DFT results

Compound; Symmetry; Case; Method; Remark; Isotropic HFCC of niobium-93 [MHz]; Anisotropic hyperfine constant b of ⁹³Nb (A∥ = a + 2b) [MHz]
monoclinic HfO2; P21/c; Nb on Hf's site next to Sc on Hf's site, charge +1, spin 1/2, about C1 symmetry, nucleus: Nb with 7 O at 1.88 to 2.28 Å, part of the defect, 4.27 Å from the atom with the most spin; PBEsol on HSE06 geometries; transition-metal guests' couplings missed their lab check; -1.18; 0.00